Calculated properties

With harmonic transition-state theory on RPBE//rev-vdW-DF2, we obtain for the reaction Co(EtCp)2* → Co(cyclo[C(CHCH3)CHCHCHCH])(EtCp)* + H* on Si-terminated CoSi2(111) precovered with 2.7 N(CH3)2 per nm² (1.49 nm² cell) (remark: may be too fast, as any rise to the separated fragments isn't counted) a log10 of the reactive sticking coefficient at 300 °C, neglecting site blocking by the layer of -21.0.